Simulation summary

- an extra Ga atom in amorphous Al3O3N, charge +1, mean over cells: r2SCAN (remark: not checked against measurements; a learned potential made the glass; a lower path may be missing) energy barrier to migrate 10 Å from the most stable site 2.98 eV
- initially bare α-Al2O3(0001), then modified (added HF: 0.7 per nm²), recoil ejection of F from the surface, T = 0 K, cell area A = 1.37 nm², outward recoil ⊥ surface, outermost F bound to 1 surface Al: r2SCAN molecular dynamics (remark: not checked against measurements; the fragment may still share charge with the slab where its flight was stopped; from the kinematics of one elastic head-on hit from behind, so not a sputtering threshold) lowest helium-ion bombardment energy capable of producing the threshold recoil 14.0 eV, lowest neon-ion bombardment energy capable of producing the threshold recoil 8.07 eV, lowest argon-ion bombardment energy capable of producing the threshold recoil 9.23 eV, lowest krypton-ion bombardment energy capable of producing the threshold recoil 13.4 eV, lowest xenon-ion bombardment energy capable of producing the threshold recoil 18.3 eV, minimum electron kinetic energy needed to reach the recoil threshold 65.6 keV
- a Si vacancy with added 2 H near the interface of nitrided SiO2 on 4H-SiC(11-20), 2.2 Å into the 4H-SiC from interface 1: HISS (remark: one site in one model; a nearby site is lower; a lower state of another sort isn't counted; not checked against measurements) binding energy (positive if bound) relative to 2 free H atoms (Fermi level at the CBM of 4H-SiC) 8.49 eV
- Si(111), with one OH on each top Si atom, ordered monolayer of the aminosilane C14H16F17NSi (O-H* + R-SiMe2(NMe2) → O-SiMe2R* + HNMe2, R = 1H,1H,2H,2H-perfluorodecyl): r2SCAN+rVV10 on rev-vdW-DF2 geometries (remark: not checked against measurements; a small difference, which magnifies errors) differential reaction energy per molecule from 2.23 to 2.61 molecules/nm² (negative = favorable) -0.9 eV, differential reaction energy per molecule from 2.61 to 3.13 molecules/nm² (negative = favorable) 0.4 eV
- Hf0.5Zr0.5O2 in the antipolar Pbca phase with Si substituting on 6.25% of cation sites and uncompensated V_O on 1.56% of O sites, stress-free, Hf15Zr15Si2O63 SQS supercell, one configuration: HSE06 on r2SCAN+rVV10 geometries (remark: not checked against measurements) highest occupied energy level vs. that of the polar Pca2_1 polymorph, aligned on the anions 1.14 eV, ΔEC relative to the polar Pca21 phase (aligned at the anions) -0.21 eV
- amorphous GaZnO_x (Ga/Zn = 1/2), Zn atom (bonded to 4 O; to 5 O without the defect; 3.70 Å from the defect) at an O vacancy (charge 0; the missing O was bonded to 1 Ga and 3 Zn; nearest metals Zn at 1.4 Å, Zn at 1.8 Å, Zn at 1.8 Å, Ga at 3.2 Å and Zn at 3.2 Å): LAK on r2SCAN geometries (remark: such values missed their lab check; a learned potential made the glass; includes a lasting rearrangement of the glass; the sign means little, as η is near 1) zinc-67 quadrupolar coupling C_Q -27.6 MHz
- aqueous [La(SO4)2(H2O)7]⁻, capped square antiprismatic, singlet, ligand bound by 2 sulfuryl O; ligand, in any protonation state: sulfate: B3LYP-D4/C-PCM with no outer waters O–H bond length of the H with the most positive partial charge 0.970 Å, ZPVE 536.2 kJ/mol, number of atoms directly bonded to the lanthanum atom 9
- bare (111)-oriented Rh, band of the C-C stretch of CH bonded to two C and Co (the lower in wavenumber of 2 such; one mode per cell) at the reacting site after the step CoCp(CO)2 → Co(C5H5)(CO)* + CO*, cell area 1.0 nm²: r2SCAN+rVV10 (remark: not checked against measurements; the product may have lower forms) IR intensity per cell from the dynamic dipole normal to the surface 0.7 km/mol
- hydroxylated (101) face of α-cristobalite SiO2 with 4.9 OH nm⁻² present as single silanols, band of the antisymmetric Ru-C stretch of CH bonded to two C and Ru (mixed with the skeletal bend at CH bonded to two C and Ru; one mode per cell) at the reacting site before the step O-Ru(C5H5)* + H2O + H2O → O-Ru(OH)* + CpH + H2O (earlier: RuCp2 binds at O-H and loses Cp as CpH), cell area 1.6 nm²: r2SCAN+rVV10 (remark: such values missed their lab check in r2SCAN+rVV10) harmonic vibrational wavenumber ν̃ 477 cm-1, ω_harm (D in place of H) 447 cm-1
- monoclinic HfO2 (P21/c), C on O's site next to Ta on Hf's site, charge -1, on the O site with 4 Hf at 2.14 to 2.25 Å: r2SCAN (remark: such values missed their lab check) initial-state O 1s core-level shift ΔEB with respect to the perfect crystal for the atom at 4.7 Å from the defect centre -0.33 eV, initial-state O 1s core-level shift ΔEB with respect to the perfect crystal for the atom at 5.0 Å from the defect centre -0.34 eV
- GaN:Sb (P6_3mc, N_Sb = 6.1×10²⁰ cm⁻³, substitutional on 1.39% of the N sublattice), neutral dopants on a regular lattice, r2SCAN cell of the dopant-free crystal, SOC off: TASK on r2SCAN geometries (remark: not checked against measurements) CB velocity ratio (doped/undoped, corrected for zone folding, at the EF expected for 1 e⁻ per dopant) 0.99, retained spectral weight (unfolded conduction band, at the level for 1 electron/dopant) 95 %, relative Sb weight in conduction-band states at the one-electron-per-dopant filling level 0.6 %, CB weight on replaced host atom (undoped, at EF for n = N_dopant) 0.9 %
- monoclinic gallium(III) oxide, Zn–Fe defect pair (Zn_Ga–Fe_Ga), most stable configuration of each charge state: r2SCAN (remark: the spin is unsure; not checked against measurements) Ω_rel for q = +1 with EF at the valence-band maximum -1.5 Å^3, relaxation volume of the defect with charge +1, electron chemical potential at the CBM 5.7 Å^3
- amorphous InZnO_x (In/Zn = 1/2), O atom (neighbours Zn at 1.92 Å (which has 3 O), In at 2.10 Å (5 O), Zn at 2.11 Å (5 O), In at 2.19 Å (5 O); 2.94 Å from the defect) at an O vacancy holding one H (charge +1; as H on metal; the missing O was bonded to 1 In and 3 Zn; nearest metals Zn at 1.9 Å, Zn at 1.9 Å, In at 2.4 Å, Zn at 2.8 Å and In at 3.0 Å): HSE06 on r2SCAN geometries (remark: such values missed their lab check; a learned potential made the glass; includes a lasting rearrangement of the glass) ¹⁷O QCC (C_Q) 1.20 MHz, electric-field-gradient (EFG) asymmetry η 0.89
- gas-phase reaction Hf(NH2)3I + NH3 → Hf(NH2)4 + HI: collision-limit rate theory on ωB97M-V//ωB97X-D3(BJ) (remark: this method missed its lab check on rates; no saddle was found, and the real rate may be far lower) upper limit to log₁₀ k at 100 °C (high-pressure limit, k in cm³ molecule⁻¹ s⁻¹) -22.6, upper limit to log₁₀ k at 200 °C (high-pressure limit, k in cm³ molecule⁻¹ s⁻¹) -19.7, upper limit to log₁₀ k at 300 °C (high-pressure limit, k in cm³ molecule⁻¹ s⁻¹) -17.7, upper limit to log₁₀ k at 400 °C (high-pressure limit, k in cm³ molecule⁻¹ s⁻¹) -16.3
- niobium disilicide (P6_222, No. 180), Co interstitial: r2SCAN (remark: not checked against measurements) E_sol(Co) vs. bulk Co 1.14 eV
- IrAl3 (P6_3/mmc, No. 194), Na3As-type, uniaxial tension along [10-10], other stress components relaxed: PBEsol true axial stress σt under 1% tensile strain 0.89 GPa, true axial stress σt under 2.5% tensile strain 2.32 GPa, true axial stress σt under 5% tensile strain 4.13 GPa, true axial stress σt under 7.5% tensile strain 5.90 GPa, true axial stress σt under 8.8% tensile strain 7.00 GPa, true axial stress σt under 10% tensile strain 8.15 GPa
- gallium(III) nitride, Ge–F defect pair (Ge_Ga–F_N), spin state with total moment 0 μB for defect charge +3 and 1 μB for defect charge +2: DD-r2SCAN (remark: one charge is never the lowest (negative U); the pair isn't bound at some charges; one vibration describes it poorly; such values missed their lab check) Huang–Rhys factor on the q = +3 potential energy surface, starting from the q = +2 structure 39, ħω_eff, charge state q = +3, along the +3/+2 configuration coordinate 35 meV, ħω_eff, charge state q = +2, along the +3/+2 configuration coordinate 33 meV
- diffusion of the pair of substitutional As and a vacancy on Si sites in bulk C54 TiSi2: r2SCAN (remark: this method missed its lab check) migration energy (Em) 0.70 eV
- cadmium sulphide (F-43m, No. 216), pure shear stress on the (111) plane in the [11-2] direction: r2SCAN τ_true at shear strain γ = 21% 1.50 GPa, τ_true at shear strain γ = 24.5% 1.62 GPa, τ_true at shear strain γ = 28% 1.73 GPa, τ_true at shear strain γ = 31.5% 1.83 GPa, τ_true at shear strain γ = 35% 1.95 GPa, τ_true at shear strain γ = 38.5% 2.05 GPa
- AlH(CH3) on Al-terminated Al3Ti(110) with 3.6 preadsorbed N(CH3)2 per nm², surface cell area 1.4 nm²: rev-vdW-DF2 (remark: the layer rearranges into a higher form than its reference, and a lower one may exist) q_Bader(ads) 0.07 e, change in surface work function after adsorption 0.02 eV, top harmonic vibrational frequency of the adsorbed species 2986 cm-1
- gaseous BMe3(NMe3), name: trimethyl(trimethylamine)boron: CCSD(T)//ωB97X-D3(BJ) (remark: not checked against measurements) vertical IP 9.49 eV, adiabatic ionization potential 8.21 eV
- Ru(Me-amd)2(CO)2 adsorbed on Ru(0001) precovered with 13.2 Al per nm², 1.59 nm² cell, Me-amd: N,N'-dimethylacetamidinate: rev-vdW-DF2 (remark: the search may have missed a lower arrangement of the layer) q_Bader(ads) -1.99 e, change in surface work function after adsorption -0.96 eV, top harmonic vibrational frequency of the adsorbed species 3091 cm-1
- 2nd TS of Si-Ge scission in SiGe wet etching (etchant HF, water solvent, cluster model SiH2(GeH3)-GeH3), 1 further explicit water, etchant at 1 mol/L, associative path; at this point: Si-Ge breaks and H transfer: B3LYP-D4/C-PCM Si–Ge distance to the leaving group 2.903 Å, magnitude of the imaginary wavenumber 291 cm-1
- gaseous Y(NMe2)3, name: tris(dimethylamido)yttrium: binary-encounter-Bethe (BEB) theory on G0W0 levels//ωB97X-D3(BJ) (remark: not checked against measurements) maximum total electron ionization cross section σ_max 32.3 Å², electron energy at the ionization cross section maximum 72 eV
- diffusion of the interstitial C along the coincidence interface of Al3Sc(111) with N-terminated TiN(111), 1:4 surface unit cells, twist angle 0°, in-plane strain in TiN of -3.4% and -3.4%: PBEsol (remark: the same calculation in r2SCAN missed its lab check; an idealized interface) ΔE_seg (reference: same defect in bulk Al3Sc, negative = segregation favored) -0.10 eV
- reaction Zr(cyclo[C(CH2)CHCHCHCH])* → Zr* + cyclo[C(CH2)CHCHCHCH]* on Si-terminated ZrSi2(021) (axes c < a < b): optB88-vdW//rev-vdW-DF2 (remark: this method puts whole depositions too far uphill) reaction energy E_rxn, non-interacting separate adsorbates 1.56 eV
- ordered Hf0.5Zr0.5O2 (P-1, No. 2), Ba replacing Zr, ordered phase of the alloy: r2SCAN with HSE06 band edges (remark: the host's gap may be too narrow; the carriers probably lie mostly on the host's atoms) charge-state transition level (0/+4) referenced to the VBM 0.76 eV, charge-state transition level (0/+4) under the CBM 4.62 eV
- Sb on Ru's site in amorphous Ru46W28N26, mean over sites: RPBE on r2SCAN geometries (remark: not checked against measurements; a learned potential made the glass; only 2 sites gave a value) substitutional defect formation energy (bulk Sb and bulk Ru reservoirs) 0.22 eV
- ordered Sc0.125Al0.875N (Cm, No. 8), Pt interstitial, ordered compound, μi set to the pure elements: r2SCAN with HSE06 band edges (remark: a lower state may be missing; not converged with the cell's size; not checked against measurements) formation energy ΔEf with the Fermi level at the center of the bandgap 5.31 eV, favoured charge state with the Fermi energy at the middle of the band gap 0.00 e
- SiH3Cl on a ScSi(010) surface terminated by both Sc and Si atoms (indexed with c < a < b): RPBE//rev-vdW-DF2 (remark: the same calculation in rev-vdW-DF2 missed its lab check; some starts fell apart, so it may be short-lived) adsorption energy ΔE_ads (exothermic negative) -0.63 eV, formation energy E_f with respect to gaseous SiH4, HCl and H2 -1.32 eV
- bare hexagonal La2O3(0001), ordered monolayer of the carboxylic acid C13H26O2 (R-COOH → RCOO* + H*, R = dodecyl, H* on a surface anion), 4.99 molecules per nm², 2 per cell: rev-vdW-DF2 (remark: this kind of calculation missed its lab check; includes a rearrangement of the surface) molecular layer thickness, taken as the vertical distance from the uncoated surface's top atom to the layer's top atom, H not counted 13.8 Å
- Mo diffusion along the Rh(111)/Ti-terminated TiN(111) coincidence interface, 16:13 surface unit cells, twist angle 13.9°, in-plane strain in TiN of -0.4% and -0.4%: PBEsol (remark: the same calculation in r2SCAN missed its lab check; an idealized interface; metastable, as the host can rebuild around the defect) [-101] diffusion activation energy, migration plus any defect formation 3.85 eV, [1-21] diffusion activation energy, migration plus any defect formation 3.85 eV, activation energy difference relative to bulk diffusion, along the easiest direction -0.38 eV, ΔQ + E_seg for the direction of lowest activation energy, with ΔQ = Qgb − Q_bulk -0.22 eV